First-principles data

crystal  symmetry  method  largest atomic moment [μB]  magnetisation [T]  lead of parallel spins over the best other order [meV per magnetic atom]
K2MgNiF6  P4/mmm  r2SCAN+U  1.74  0.00  -50